HSE06-D3(BJ)//r²SCAN+rVV10 with a ωB97M-V cluster correction gives the etch step (*O)2Si(OH)2 + H2O(g) + NH3(g) → (*O)Si(OH)3 + *OH + NH3(g) (H2O breaking the Si-O back bond, with NH3 as the proton's relay) on hydroxylated α-quartz SiO2(0001) (9.7 geminal silanols/nm²) (periodic slab with a lateral area of 1.44 nm²) (remark: not checked against measurements) a pre-reaction coadsorption energy of the two molecules (negative values indicate binding) of -1.06 eV, an energy of reaction for infinitely separated reactants and products of 0.61 eV and an energy of the adsorbed products relative to the separated reactants of 0.22 eV. rev-vdW-DF2//r²SCAN+rVV10 predicts that the etch step (*Si)2(*SiH)SnF + HF(g) + H2O(g) → (*Si)2SnF2 + *SiH2 + H2O(g) (HF breaking the Sn-Si dimer bond, with H2O as the proton's relay; Sn in place of the reacting Si atom) on (100) silicon with a 2×1 dimer reconstruction and every dimer atom singly H-terminated (periodic slab with a lateral area of 1.18 nm²) (remark: not checked against measurements) has a pre-reaction coadsorption energy of the two molecules (negative values indicate binding) of -1.02 eV, an energy of reaction for infinitely separated reactants and products of -0.49 eV, an energy of the adsorbed products relative to the separated reactants of -0.87 eV and an energy required to desorb the volatile reaction product of 0.38 eV.